First-principles data

| Crystal | Case | Method | Remark | Diffusivity of surface scattering, 1 - p (0 if perfectly specular) | one surface's contribution to (ρ − ρ0)d in a thick film, averaged over all current directions [μΩ cm nm] | Thickness-normalised excess resistivity Δρ·d for one surface of a thick film, current in the [12̄10] direction [μΩ cm nm] | Thickness-normalised excess resistivity Δρ·d for one surface of a thick film, current in the [0001] direction [μΩ cm nm] | 1 - p, unrelaxed (0 for a specular surface) | Resistivity increase due to surface scattering times film thickness, per surface, for thick films with specularity set to zero [μΩ cm nm] |
|---|---|---|---|---|---|---|---|---|---|
| NbSi₂(101̄0) (C40 phase) with a clean, flat Nb-terminated surface | (Si) subsurface layer 0.66 Å below the top layer as cut, p(1×1) cell | r2SCAN + Boltzmann transport | this method missed its lab check on pure metals | 0.382 | 12.39 | 12.82 | 11.94 | 0.403 | 32.40 |